First-principles data

Formula  System  Method  Remark  C 1s XPS binding energy referred to the vacuum level of the surface before adsorption and calibrated to a single measured peak [eV]
a-SiO₂ functionalized with OH at 4.1 groups/nm²  C atom (in a molecule with no bond to the surface; bonded to H and 2 C; one of 5 alike) of intact adsorbed PhSH, coverage 0.69 per nm²  r2SCAN ΔSCF on r2SCAN+rVV10 geometries  its lab check passed, but had no case like this; one small patch, and a learned potential made the glass; the surface is metastable, as it has a lower form  289.63